First-principles data

Compound; Case; Functional; Remark; Initial-state part of the C 1s shift (relative to C bonded to H and 2 C in gaseous Hhfac) [eV]
clean α-Al2O3(0001); "C atom (in C5HF6O2; bonded to H and 2 C) of reacted hexafluoroacetylacetone (enol) (split into C5HF6O2 (on Al) and H (on O)), surface concentration Γ = 0.73 nm⁻²"; r2SCAN ΔSCF on r2SCAN+rVV10 geometries; "not checked against measurements; other products may be lower"; 0.13